{"formula": "Si–O bond-breaking reaction of the SiO2 model cluster SiF3-OSi(OH)3 with HO2⁻ (O–O bond retained) in water", "case": "extra explicit waters: 3, etchant: 1 M, mechanism: associative", "xc": "ωB97M-V/SMD//B3LYP-D4", "remark": "this method missed its lab check; the change with temperature is unreliable", "Gibbs energy barrier at 80 °C (largest rise from the reactants or any minimum reached first) [kJ/mol]": 47.7, "log10 of the Eyring rate per bond in s⁻¹ (80 °C, 1 mol/L of etchant)": 5.8}
{"formula": "Al-N bond breaking by H2O in the water-solvated AlCl2(H2O)-NH2 cluster model of AlN", "case": "microsolvated by 3 additional waters, hydrolysis in pure water", "xc": "ωB97M-V/SMD//B3LYP-D4", "remark": "this method missed its lab check; the change with temperature is unreliable; the metal has fewer neighbors than in many solids, so may react far more easily than its film; the metal may hold too few waters; ωB97M-V's barriers on metals are below measured ones", "Gibbs energy barrier at 80 °C (largest rise from the reactants or any minimum reached first) [kJ/mol]": 39.4, "log10 of the Eyring rate per bond in s⁻¹ (80 °C, in pure water)": 7.0, "Gibbs energy barrier at 160 °C (largest rise from the reactants or any minimum reached first) [kJ/mol]": 50.6, "log10 of the Eyring rate per bond in s⁻¹ (160 °C, in pure water)": 6.8}
{"formula": "HF-assisted oxidation by H2O2 in water of the Ge-Si bond in a Ge(SiH3)3-SiH3 cluster representing SiGe", "case": "nonconcerted oxidation, 3 additional explicit H₂O, 1 M preformed etchant complex", "xc": "ωB97M-V/SMD//B3LYP-D4", "remark": "this method missed its lab check; the change with temperature is unreliable; ωB97M-V's barriers for Ge and SiGe are far above those from measured etch rates", "Gibbs energy barrier at 80 °C (largest rise from the reactants or any minimum reached first) [kJ/mol]": 128.6, "log10 of the Eyring rate per bond in s⁻¹ (80 °C, 1 mol/L of preassociated etchant)": -6.2}
{"formula": "hydrolysis of the B-O bond in B(OH)2-OSi(OH)3 (a borosilicate glass cluster model) by water in aqueous solution", "case": "+6 explicit H2O, pure H2O, associative", "xc": "ωB97M-V/SMD//B3LYP-D4", "remark": "this method missed its lab check; the change with temperature is unreliable", "Gibbs energy barrier at 80 °C (largest rise from the reactants or any minimum reached first) [kJ/mol]": 53.5, "log10 of the Eyring rate per bond in s⁻¹ (80 °C, in pure water)": 5.0, "Gibbs energy barrier at 160 °C (largest rise from the reactants or any minimum reached first) [kJ/mol]": 70.8, "log10 of the Eyring rate per bond in s⁻¹ (160 °C, in pure water)": 4.4}
{"formula": "aqueous cleavage of the Ge-Ge bond of GeH3-GeH3 (a cluster model of germanium) by F⁻ with NH4⁺", "case": "with 3 extra waters treated explicitly, 1 mol L⁻¹ preassembled etchant, direct pathway involving no adduct", "xc": "ωB97M-V/SMD//B3LYP-D4", "remark": "this method missed its lab check; the change with temperature is unreliable; ωB97M-V's barriers for Ge and SiGe are far above those from measured etch rates", "Gibbs energy barrier at 80 °C (largest rise from the reactants or any minimum reached first) [kJ/mol]": 158.8, "log10 of the Eyring rate per bond in s⁻¹ (80 °C, 1 mol/L of preassociated etchant)": -10.6}
{"formula": "Si–N bond cleavage in the silicon nitride cluster model Si(NHSiH3)(OH)2-NHSiH3 by HF with H3PO4 in aqueous solution", "case": "microsolvated by 3 additional H2O, c(preassociated etchant) = 1 mol/L, associative path", "xc": "ωB97M-V/SMD//B3LYP-D4", "remark": "this method missed its lab check; the change with temperature is unreliable; ωB97M-V's Si-N barriers are far below those from measured etch rates", "Gibbs energy barrier at 80 °C (largest rise from the reactants or any minimum reached first) [kJ/mol]": 51.0, "log10 of the Eyring rate per bond in s⁻¹ (80 °C, 1 mol/L of preassociated etchant)": 5.3, "Gibbs energy barrier at 160 °C (largest rise from the reactants or any minimum reached first) [kJ/mol]": 69.1, "log10 of the Eyring rate per bond in s⁻¹ (160 °C, 1 mol/L of preassociated etchant)": 4.6}
{"formula": "the aqueous cleavage of the W-O bond of WO2(OH)-OWO2OH (a cluster model of WO3) by F⁻", "case": "1 further explicit water, etchant at 1 mol/L, a path on which the metal first binds the new group", "xc": "ωB97M-V/SMD//B3LYP-D4", "remark": "this method missed its lab check; the change with temperature is unreliable; rough, as its top isn't a saddle; the metal has fewer neighbors than in many solids, so may react far more easily than its film; the metal may hold too few waters; with so few waters the barrier may be far off; ωB97M-V's barriers on metals are below measured ones; forms with a further bridge, which can be much lower, were left out", "Gibbs energy barrier at 80 °C (largest rise from the reactants or any minimum reached first) [kJ/mol]": 40.6, "log10 of the Eyring rate per bond in s⁻¹ (80 °C, 1 mol/L of etchant)": 6.9}
{"formula": "OH⁻ attack on an AlCl2(H2O)-NH2 cluster representing AlN with Al–N bond rupture in aqueous medium", "case": "with 3 extra water molecules treated explicitly, 1 mol L⁻¹ etchant, via hydrolysis", "xc": "ωB97M-V/SMD//B3LYP-D4", "remark": "this method missed its lab check; the change with temperature is unreliable; the metal has fewer neighbors than in many solids, so may react far more easily than its film; the metal may hold too few waters; ωB97M-V's barriers on metals are below measured ones", "Gibbs energy barrier at 80 °C (largest rise from the reactants or any minimum reached first) [kJ/mol]": 29.5, "log10 of the Eyring rate per bond in s⁻¹ (80 °C, 1 mol/L of etchant)": 8.5}
{"formula": "Al-Sb bond breaking by HCl(aq) in AlSb modeled as an Al(OH)2(H2O)-SbH2 cluster", "case": "with 3 extra waters treated explicitly, 1 mol L⁻¹ preassembled etchant, metal first coordinates the incoming group", "xc": "ωB97M-V/SMD//B3LYP-D4", "remark": "this method missed its lab check; the change with temperature is unreliable; the metal has fewer neighbors than in many solids, so may react far more easily than its film; the metal may hold too few waters; ωB97M-V's barriers on metals are below measured ones", "Gibbs energy barrier at 80 °C (largest rise from the reactants or any minimum reached first) [kJ/mol]": 34.7, "log10 of the Eyring rate per bond in s⁻¹ (80 °C, 1 mol/L of preassociated etchant)": 7.7}
{"formula": "aqueous oxidation of the Si-Si bond of SiH(OH)-SiH2 in the ring SiH(OH)(SiH2)3 (a cluster model of amorphous silicon) by H2O2", "case": "3 extra explicit H2O, [etchant] = 1 M, multistep oxidation pathway", "xc": "ωB97M-V/SMD//B3LYP-D4", "remark": "this method missed its lab check; the change with temperature is unreliable", "Gibbs energy barrier at 80 °C (largest rise from the reactants or any minimum reached first) [kJ/mol]": 91.3, "log10 of the Eyring rate per bond in s⁻¹ (80 °C, 1 mol/L of etchant)": -0.6}
{"formula": "the aqueous oxidation of the Si-Ge bond of SiH3-GeH3 (a cluster model of SiGe) by H2SO5", "case": "3 further explicit waters, etchant at 1 mol/L, its parts already together, one-step oxidation", "xc": "ωB97M-V/SMD//B3LYP-D4", "remark": "this method missed its lab check; the change with temperature is unreliable; ωB97M-V's barriers for Ge and SiGe are far above those from measured etch rates", "Gibbs energy barrier at 80 °C (largest rise from the reactants or any minimum reached first) [kJ/mol]": 143.2, "log10 of the Eyring rate per bond in s⁻¹ (80 °C, 1 mol/L of preassociated etchant)": -8.3, "Gibbs energy barrier at 130 °C (largest rise from the reactants or any minimum reached first) [kJ/mol]": 151.9, "log10 of the Eyring rate per bond in s⁻¹ (130 °C, 1 mol/L of preassociated etchant)": -6.8}
{"formula": "H3PO4-mediated Si–N bond hydrolysis in Si(NH2)3–NHSi(CH3)3 (SiCN cluster model) in water", "case": "extra explicit waters: 3, etchant: 1 M, mechanism: associative", "xc": "ωB97M-V/SMD//B3LYP-D4", "remark": "this method missed its lab check; the change with temperature is unreliable; probably overstates the barrier, as another protonated group would leave first; another of the molecules may react from a side branch more easily; rough, as its top isn't a saddle; ωB97M-V's Si-N barriers are far below those from measured etch rates", "Gibbs energy barrier at 80 °C (largest rise from the reactants or any minimum reached first, even off the path) [kJ/mol]": 38.8, "log10 of the Eyring rate per bond in s⁻¹ (80 °C, 1 mol/L of etchant)": 7.1, "Gibbs energy barrier at 160 °C (largest rise from the reactants or any minimum reached first, even off the path) [kJ/mol]": 36.4, "log10 of the Eyring rate per bond in s⁻¹ (160 °C, 1 mol/L of etchant)": 8.6}
{"formula": "Si–Si oxidation in Si(OH)3–SiH2OH (Si cluster model) by CH3COOOH(aq)", "case": "3 extra explicit H2O, [etchant] = 1 M, multistep oxidation pathway", "xc": "ωB97M-V/SMD//B3LYP-D4", "remark": "this method missed its lab check; the change with temperature is unreliable; a lower path may exist", "Gibbs energy barrier at 80 °C (largest rise from the reactants or any minimum reached first) [kJ/mol]": 96.7, "log10 of the Eyring rate per bond in s⁻¹ (80 °C, 1 mol/L of etchant)": -1.4}
{"formula": "rupture of the Si–O bond of Si(OH)3-OB(OH)2 (a molecular model of borosilicate glass) by the H2PO4⁻ anion in water", "case": "extra explicit waters: 3, etchant: 1 M, mechanism: associative", "xc": "ωB97M-V/SMD//B3LYP-D4", "remark": "this method missed its lab check; the change with temperature is unreliable", "Gibbs energy barrier at 80 °C (largest rise from the reactants or any minimum reached first) [kJ/mol]": 64.8, "log10 of the Eyring rate per bond in s⁻¹ (80 °C, 1 mol/L of etchant)": 3.3, "Gibbs energy barrier at 160 °C (largest rise from the reactants or any minimum reached first) [kJ/mol]": 82.3, "log10 of the Eyring rate per bond in s⁻¹ (160 °C, 1 mol/L of etchant)": 3.0}
{"formula": "aqueous cleavage of the Si-N bond of Si(OSi(OH)3)(OH)2-NHSiH3 (a cluster model of nitride with silica on it) by HO2⁻ (keeping its O-O bond)", "case": "extra explicit waters: 3, etchant: 1 M, mechanism: associative", "xc": "ωB97M-V/SMD//B3LYP-D4", "remark": "this method missed its lab check; the change with temperature is unreliable; ωB97M-V's Si-N barriers are far below those from measured etch rates", "Gibbs energy barrier at 80 °C (largest rise from the reactants or any minimum reached first) [kJ/mol]": 41.8, "log10 of the Eyring rate per bond in s⁻¹ (80 °C, 1 mol/L of etchant)": 6.7}
{"formula": "aqueous cleavage of the Si-H bond of Si(OSiH3)(SiH3)2-H (a cluster model of silicon's native oxide) by HF with H3O⁺", "case": "microsolvated by 3 additional H2O, c(preassociated etchant) = 1 mol/L, associative path", "xc": "ωB97M-V/SMD//B3LYP-D4", "remark": "this method missed its lab check; the change with temperature is unreliable", "Gibbs energy barrier at 80 °C (largest rise from the reactants or any minimum reached first) [kJ/mol]": 92.7, "log10 of the Eyring rate per bond in s⁻¹ (80 °C, 1 mol/L of preassociated etchant)": -0.8}
{"formula": "the aqueous cleavage of the Si-H bond of SiH(SiH3)(OH)-H (a cluster model of silicon) by F⁻", "case": "3 further explicit waters, etchant at 1 mol/L, associative path", "xc": "ωB97M-V/SMD//B3LYP-D4", "remark": "this method missed its lab check; the change with temperature is unreliable", "Gibbs energy barrier at 80 °C (largest rise from the reactants or any minimum reached first) [kJ/mol]": 96.3, "log10 of the Eyring rate per bond in s⁻¹ (80 °C, 1 mol/L of etchant)": -1.4}
{"formula": "aqueous-phase reaction of HF2⁻ and NH4⁺ with the silicon cluster model SiH(OH)2-SiH3 that breaks the Si–Si bond", "case": "microsolvated by 3 additional H2O, c(preassociated etchant) = 1 mol/L, associative path", "xc": "ωB97M-V/SMD//B3LYP-D4", "remark": "this method missed its lab check; the change with temperature is unreliable", "Gibbs energy barrier at 80 °C (largest rise from the reactants or any minimum reached first) [kJ/mol]": 69.2, "log10 of the Eyring rate per bond in s⁻¹ (80 °C, 1 mol/L of preassociated etchant)": 2.6}
{"formula": "wet chemical oxidation of the Si-Ge bond in SiGe (cluster model Si(GeH3)2F-GeH3) by HO2⁻ in water", "case": "3 extra explicit H2O, [etchant] = 1 M, multistep oxidation pathway", "xc": "ωB97M-V/SMD//B3LYP-D4", "remark": "this method missed its lab check; the change with temperature is unreliable; another of the molecules may react from a side branch more easily; ωB97M-V's barriers for Ge and SiGe are far above those from measured etch rates", "Gibbs energy barrier at 80 °C (largest rise from the reactants or any minimum reached first) [kJ/mol]": 34.7, "log10 of the Eyring rate per bond in s⁻¹ (80 °C, 1 mol/L of etchant)": 7.7}
{"formula": "the aqueous cleavage of the Mo-O bond of MoO2(OH)-OMoO2OH (a cluster model of MoO3) by HF2⁻", "case": "1 further explicit water, etchant at 1 mol/L, a path on which the metal first binds the new group", "xc": "ωB97M-V/SMD//B3LYP-D4", "remark": "this method missed its lab check; the change with temperature is unreliable; the metal has fewer neighbors than in many solids, so may react far more easily than its film; the metal may hold too few waters; with so few waters the barrier may be far off; ωB97M-V's barriers on metals are below measured ones; forms with a further bridge, which can be much lower, were left out", "Gibbs energy barrier at 80 °C (largest rise from the reactants or any minimum reached first) [kJ/mol]": 33.5, "log10 of the Eyring rate per bond in s⁻¹ (80 °C, 1 mol/L of etchant)": 7.9}
{"formula": "the aqueous oxidation of the Ge-Si bond of Ge(SiH3)3-SiH3 (a cluster model of SiGe) by H2O2 with HCl", "case": "3 further explicit waters, etchant at 1 mol/L, its parts already together, one-step oxidation", "xc": "ωB97M-V/SMD//B3LYP-D4", "remark": "this method missed its lab check; the change with temperature is unreliable; ωB97M-V's barriers for Ge and SiGe are far above those from measured etch rates", "Gibbs energy barrier at 80 °C (largest rise from the reactants or any minimum reached first) [kJ/mol]": 147.2, "log10 of the Eyring rate per bond in s⁻¹ (80 °C, 1 mol/L of preassociated etchant)": -8.9}
{"formula": "neutral hydrolysis of the Si–C bond of the SiC or SiCO model cluster SiF3-CH2Si(OH)3 in water", "case": "+3 explicit H2O, pure H2O, associative", "xc": "ωB97M-V/SMD//B3LYP-D4", "remark": "this method missed its lab check; the change with temperature is unreliable", "Gibbs energy barrier at 80 °C (largest rise from the reactants or any minimum reached first) [kJ/mol]": 164.2, "log10 of the Eyring rate per bond in s⁻¹ (80 °C, in pure water)": -11.4, "Gibbs energy barrier at 160 °C (largest rise from the reactants or any minimum reached first) [kJ/mol]": 178.3, "log10 of the Eyring rate per bond in s⁻¹ (160 °C, in pure water)": -8.5}
{"formula": "the aqueous cleavage of the Si-C bond of SiF3-CH2SiH3 (a cluster model of SiC or SiCO) by OH⁻ with N(CH3)4⁺", "case": "3 further explicit waters, etchant at 1 mol/L, its parts already together, associative path", "xc": "ωB97M-V/SMD//B3LYP-D4", "remark": "this method missed its lab check; the change with temperature is unreliable", "Gibbs energy barrier at 80 °C (largest rise from the reactants or any minimum reached first) [kJ/mol]": 142.1, "log10 of the Eyring rate per bond in s⁻¹ (80 °C, 1 mol/L of preassociated etchant)": -8.2}
{"formula": "Si-O bond breaking by HF(aq) in SiO2 modeled as a Si(OH)3-OSi(OH)3 cluster", "case": "+1 explicit H2O, [etchant] = 1 M, associative route", "xc": "ωB97M-V/SMD//B3LYP-D4", "remark": "this method missed its lab check; the change with temperature is unreliable", "Gibbs energy barrier at 80 °C (largest rise from the reactants or any minimum reached first) [kJ/mol]": 76.0, "log10 of the Eyring rate per bond in s⁻¹ (80 °C, 1 mol/L of etchant)": 1.6}